DFT results

Calculations on Sr3Ni2Ga9 [Immm, orthorhombic] with r²SCAN yield an enthalpy of formation of -0.43 eV per atom. Calculations on Ti2MoGe [P4/mmm] with r²SCAN yield an enthalpy of formation of -0.47 eV per atom. With r²SCAN, we obtain for Li6ZnF8 [Fm-3m, cubic] an enthalpy of formation of -3.02 eV per atom. Calculations on SrCaAuP [F-43m, cubic] with r²SCAN yield an enthalpy of formation of -1.02 eV per atom. Calculations on ZnSnAsP [I212121, orthorhombic] with r²SCAN yield an enthalpy of formation of -0.26 eV per atom. Calculations on Cs4Mn3SnBr12 [Im-3m] with r2SCAN+U+rVV10 yield an enthalpy of formation of -1.55 eV per atom. With r²SCAN, we obtain for V3C2As [P63/mmc, hexagonal] an enthalpy of formation of -0.56 eV per atom. Calculations on Mn2CoAl [P4mm] with r²SCAN yield an enthalpy of formation of -0.28 eV per atom. Calculations on TiTa3 [Fm-3m, cubic] with r²SCAN yield an enthalpy of formation of 0.06 eV per atom. Calculations on K2U2TiS6 [C2/m] with r2SCAN+rVV10 yield an enthalpy of formation of -1.72 eV per atom. With r²SCAN, we obtain for CaAl3 [R-3m, rhombohedral] an enthalpy of formation of -0.26 eV per atom. With r2SCAN+rVV10, we obtain for K3AgU2S6 [C2/m, monoclinic] an enthalpy of formation of -1.54 eV per atom.